Y3Cu4Ge2 [#189]; r2SCAN meta-GGA; permittivity at 633 nm (ε1) 5.2; permittivity at 633 nm (ε2) 15